Hg2Zn5S6Te (No. 160) by HSE06 hybrid DFT -> computed minimum direct energy gap 0.351 eV
FeCoPt2 (No. 119), constrained to the FeCoNi2 lattice by r2SCAN meta-GGA -> net magnetic moment μ 1.31 Bohr magnetons per atom